ordered Cd0.5Hg0.5Se (R-3m)
functional: vdW-DF-C09
remark: doubtful: it includes the strain energy of another functional's geometry
energy relative to the P4/mmm order: 10.37 meV/atom